Calculated properties

1. barium aluminum sulfide (No. 40): r²SCAN+rVV10 energy relative to competing phases 14 meV atom⁻¹
2. Ge2K3Ni6P4 (No. 8): r2SCAN energy relative to competing phases 15 meV atom⁻¹, DOS(EF) 0.30 per eV per atom